First-principles data

Compound  Space group  System  Functional  Remark  γ_surf [J/m2]
As3Mg2Sn2  #160  (11-20) surface, thickness t = 10.1 Å  GGA-PBE  -  0.34
AlGaNi2  #225  (110) surface, thickness t = 8.1 Å  PET-MAD-S 1.6 (machine-learned potential)  -  1.44
CK  #71  (100) surface, thickness t = 4.7 Å  PET-OMat-S (machine-learned potential)  -  0.26
Ge2N2O  #36  (010) surface, thickness t = 5.8 Å  SevenNet-l3i5 (machine-learned potential)  -  1.58
HfN  P63/mmc  (10-10) surface, 10.9 Å film  rVV10  doubtful: it includes the strain energy of another functional's geometry  2.30
MoNiSi  #216  (110) surface, thickness t = 4.0 Å  GGA-PBE  -  1.71
auricupride (AuCu3)  -  (111) surface, thickness t = 8.8 Å  PET-OMAD-S (machine-learned potential)  -  1.38
In2AlP2Sb  Imm2  (010) surface, 10.7 Å film  GGA-PBE  -  0.56